Computed values

[r²SCAN] LiLa4Zn3 in I4/mmm, No. 139: B_0 = 42 GPa
[r²SCAN] WO3 (114) in I-42d, No. 122: surface energy per unit area = 0.7 J m-2
[RPA, on RPBE's structures] ZrPd2Pt in Cmcm, (001) surface, sites: 2: CO adsorption energy (RPA) = -1.08 eV
[r²SCAN+rVV10] Pd2CuAg in R-3m, No. 166: shear modulus = 57 GPa, elastic modulus (E) = 154 GPa
[r²SCAN] orthorhombic BaCeO3 in Pnma, No. 62: net magnetic moment μ = 0.0 μB/atom
[r²SCAN+rVV10] TcTe7S4O27F in P1, No. 1: B_0 = 35 GPa
[r²SCAN] Er5Rh2B8 in P-3m1, No. 164: B_0 = 159 GPa
[r²SCAN] K2Ag3In in Pmma: E_form = -0.1 eV/atom